Simulation summary

compound	symmetry	case	theory	remark	result
Pb-Sn-Bi compound Pb9SnBi2	No. 123	-	DFT (r2SCAN)	doubtful: it includes the strain energy of another functional's geometry	formation energy per atom 0.04 eV per atom
Co-Al-Ni compound Co4Al3Ni	No. 71	-	DFT (r2SCAN)	-	calculated band gap E_g 0.00 eV
InB3N2P2	Pmm2	+1.5% biaxial strain in the (010) plane	HSEsol	-	calculated E_g^dir 0.776 eV; median photon energy of the optical transitions 2.667 eV
barium cobalt oxide (BaCoO2)	No. 67	-1.5% (010) biaxial strain	DFT (r2SCAN)	doubtful: the run may have ended in a false, metastable or unconverged electronic or spin state	calculated band gap E_g 0.00 eV